Q: What does LDA give for a freestanding sheet of Sb2S3 [No. 62] (1 layer)?
A: The cleavage energy is 0.48 J/m2.

Task: estimate the LDA result for a (110) slab of ZB GaAs (6.0 Å film).
Answer: E_vac − E_CBM 4.97 eV
Experimentally, it has an electron affinity of 4.07 eV (single crystal, (110) face, photoelectric threshold minus gap).